Task: estimate the WC result for LiZrRhSn intermetallic in F-43m, cubic.
Answer: volume 16.6 Å3/atom

Q: What does HSE give for the strontium cobalt germanide Sr2Co3Ge in R-3m, rhombohedral (remark: doubtful: the cell isn't fully relaxed)?
A: The heat of formation is -0.02 eV atom⁻¹.

Q: What does PET-OMat-S (machine-learned potential) give for EuAgSn3 intermetallic in I4mm, tetragonal (remark: without LO-TO splitting)?
A: The maximum zone-center phonon frequency (no LO-TO splitting) is 173 1/cm.

Q: What does PET-OMAD-S (machine-learned potential) give for Nb in Fd-3m, cubic?
A: The bulk modulus K is 159 GPa.
Experimentally, Nb (bcc, Im-3m) has a bulk modulus of 169 GPa.

Q: What does LDA give for AlGa intermetallic in Cm, monoclinic?
A: The density of electronic states g(E) within roughly 0.4 eV on either side of the Fermi level is 0.244 states/eV per atom.

Task: estimate the PET-OMat-S (machine-learned potential) result for Zr3Hf2TiGe2Si in Amm2, orthorhombic.
Answer: volume 19.2 Å3/atom

Q: What does r2SCAN0 give for stannite Cu2HgGeTe4 (constrained to the Cu2HgSiTe4 lattice)?
A: The calculated minimum direct band gap is 1.161 eV.

Q: What does GGA-PBEsol give for MgRh5 intermetallic in R32, rhombohedral?
A: The density of electronic states g(E) within roughly 0.2 eV on either side of the Fermi level is 1.423 states/eV per atom.